| Formula | Symmetry | Functional | Remark | ΔH_f [eV/atom] |
|---|---|---|---|---|
| NaNbS3 | Amm2 | PET-OMAD-S (machine-learned potential) | - | -0.89 |
| AuGeSrZn2 | I4mm | OFR2 | doubtful: it includes the strain energy of another functional's geometry | -0.50 |